DFT results

MgGa2GeSb4 in I-42m, temperature: 600, bands: hse06, carriers: electrons, doping: 19
functional: AMSET without the carriers' screening of phonons (r²SCAN's bands fitted to HSE06's, with spin-orbit coupling)
Fröhlich scattering rate for electrons in the pristine material at 600 K: 6.1 per ps
thermoelectric power from AMSET for 10¹⁹ electrons/cm³ at 600 K: -174 μV K⁻¹

Li2BeSiO4 in I-4, temperature: 300, mass of: Be, mass: 183.8
functional: Boltzmann equation in r²SCAN, with Be's mass set to 183.8
Tr(κ_ph)/3 at T = 300 K from the phonon Boltzmann equation at the r2SCAN level, with one atomic species assigned a different mass: 17.94 W/(m K)
phonon thermal conductivity κ_ph in the highest-κ direction at 300 K, from the Boltzmann equation with r2SCAN and a modified mass for one element: 20.42 W/(m K)
lowest directional κ_L at 300 K (r2SCAN, phonon BTE, mass of one element altered): 16.70 W/(m K)
lattice thermal conductivity anisotropy κ_max/κ_min at 300 K with one element's mass changed (BTE, r2SCAN): 1.22
κ_lat (avg., isotopically pure, 300 K, r2SCAN-BTE, mass of one element modified): 18.10 W/(m K)
average frequency-normalised phonon broadening at 300 K from Boltzmann transport in r2SCAN with a modified mass for one element: 1.08 %

ordered PbSe0.5S0.5 in R-3m, (10-17) face
functional: DFT (r2SCAN)
surface energy γ: 0.30 J m-2

ordered In0.75Ga0.25S in Pm, (10-2) face
functional: r²SCAN+rVV10
surface energy γ: 0.71 J m-2

Ba3FeMo2O9 in P4mm
functional: DFT (r2SCAN)
theoretical density: 6.69 g/cm3
cohesive energy E_c: 5.75 eV atom⁻¹
density of states at the Fermi level: 0.146 per eV per atom

BaMgBe4 intermetallic in P6/mmm, (0001) face
functional: DFT (PBEsol)
surface energy γ: 0.90 J m-2

ZnH2 in P42/mnm
functional: DFT (r2SCAN)
shear elastic modulus: 39 GPa
Young's modulus (Y): 101 GPa

Ge2SbO6 in P4_2/mnm
functional: r²SCAN+rVV10
theoretical density: 6.31 g/cm3
energy above the convex hull of competing phases: 184 meV/atom
cohesive energy E_c: 4.72 eV atom⁻¹
density of states at the Fermi level: 0.20 per eV per atom

La2Si2As2P3H in P21
functional: hybrid DFT (HSE06)
computed bandgap energy: 0.88 eV

hafnium vanadium boride Hf3VB8 in P6/mmm, spin-orbit: if heavy
functional: the Boltzmann equation for a metal (on r²SCAN's electron-phonon coupling, with PBEsol's spin-orbit correction)
resistivity due to electron-phonon scattering at 300 K: 12.76 μΩ·cm
ρ_ph(300 K) along the best-conducting direction (r2SCAN, SOC-corrected where applicable): 10.99 μΩ·cm
resistivity anisotropy ρ_max/ρ_min (r2SCAN, with any spin-orbit correction): 1.72
electronic mean free path ℓ at T = 300 K from r²SCAN, with any spin–orbit coupling correction included: 14.4 nm
Drude momentum relaxation time of electrons at 300 K in r2SCAN, with any spin-orbit coupling correction included: 18.0 fs
line resistivity at 8 nm linewidth and 300 K (square cross-section, r2SCAN with any spin-orbit coupling correction): 25.8 μΩ·cm

NaLi2In3Se3S3 in I2_12_12_1
functional: HSE06 with spin-orbit coupling where it matters, at 300 K
HSE06 electron DOS mass: 0.28 m0

GeV3O9 in Cc
functional: r²SCAN+U
remark: the magnetic order is undecided
largest site-resolved magnetic moment: 0.57 μB
saturation magnetization: 0.06 T
magnetic energy difference ΔE = E_other − E_FM (lowest-energy other order): 1 meV per magnetic atom

copper scandium oxide CuScO3 in Pnma
functional: r²SCAN+U+rVV10 with independent particles and r²SCAN+U+rVV10's gap, where absorption reaches 1 per μm
remark: by direct transitions alone, 0.04 eV above the indirect gap
photon energy at α = 1 × 10⁴ cm⁻¹: 1.40 eV

monoclinic TmNbO4
functional: DFT (r2SCAN)
theoretical density: 7.61 g/cm3

Rb2CdZn2Sn2Sb6 in I-42m
functional: DFT (r2SCAN)
E_form: -0.26 eV atom⁻¹

CaRhSn2 intermetallic in Cmcm
functional: DFT (r2SCAN)
bulk modulus B_0: 75 GPa

tantalum tungsten molybdenum nitride Ta2WMo3N2 in P4mm
functional: DFT (r2SCAN)
total magnetic moment per atom: 0.00 μ_B/atom

HgBe3Te4 in C2
functional: DD-r²SCANH with spin-orbit coupling
DD-r2SCANH minimum direct gap minus fundamental gap: 0.10 eV

TiFeSb in F-43m
functional: DFT (r2SCAN)
largest site-resolved magnetic moment: 2.04 μB
saturation magnetization: 0.21 T
magnitude of the spin polarisation of the Fermi-level density of states: 84 %

BaPt3Si in P4mm
functional: DFT (PBEsol)
E_form: -0.82 eV atom⁻¹

RbGaSi7P2 in P2_1/m, temperature: 300
functional: hybrid DFT (HSE06)
lattice thermal conductivity (LTC) along the highest-LTC direction, HSE06-BTE, 300 K: 14.79 W/(m K)
average isotopically pure lattice thermal conductivity at 300 K (BTE, HSE06): 9.52 W/(m K)
relative weight of the four-phonon channel in the scattering of phonons that carry heat, from HSE06-based Boltzmann transport at 300 K: 7.6 %
phonon MFP at 50% of cumulative κ_L at 300 K from the HSE06 Boltzmann transport equation: 26.8 nm
κ_lat (a axis, 300 K, HSE06 BTE): 10.62 W/(m K)
lattice contribution to the thermal conductivity along b at 300 K (Boltzmann transport, HSE06 hybrid functional): 14.79 W/(m K)

Sn7As6Te in R-3
functional: DFT (r2SCAN)
E_form: -0.05 eV atom⁻¹

bismuth tungsten oxide Bi2WO6 in Pca2_1
functional: r²SCAN with the gap of HSE06, with independent particles
Im(ñ) of the film at 532 nm: 0.00
n_film(532 nm): 2.45

CaLaO2(O2) in Cm
functional: DFT (r2SCAN)
bulk modulus B_0: 68 GPa

Ca2Mg6SnP6 in R-3
functional: TASK
computed TASK band gap indirectness (E_dir − E_g): 0.21 eV

neodymium lutetium scandium oxide NdLuSc2O6 in Pmc2_1
functional: DFT (r2SCAN)
theoretical density: 6.75 g/cm3
energy above the convex hull of competing phases: 33 meV/atom

sodium scandium fluoride Na3ScF6 in Ia-3
functional: DFT (r2SCAN)
strongest IR peak position: 461 cm^-1
band strength A of the most intense infrared absorption: 1099 km/mol per formula unit
volume-normalised total infrared band strength: 16.41 km/mol per Å³
relative contribution of the strongest band to the total infrared intensity: 49 %
maximum zone-center phonon frequency without the nonanalytic correction: 501 cm^-1

WIrGa intermetallic in F-43m, (311) face
functional: DFT (r2SCAN)
surface energy γ: 2.58 J m-2

lithium niobium nitride LiNbN2 in I-42d
functional: DFT (r2SCAN)
volume: 13.1 Å³ per atom

AlSiS in R-3m
functional: r²SCAN+rVV10
theoretical density: 2.25 g/cm3
energy above the convex hull of competing phases: 24 meV/atom
cohesive energy E_c: 4.56 eV atom⁻¹

titanium niobium telluride Ti5NbTe2 in P-4m2, (100) face
functional: r²SCAN+rVV10
surface energy γ: 1.85 J m-2

barium oxide Ba8O7 in Fm-3m
functional: DFT (LDA)
remark: the magnetic order is undecided
largest site-resolved magnetic moment: 0.05 μB
saturation magnetization: 0.04 T
magnitude of the spin polarisation of the Fermi-level density of states: 1 %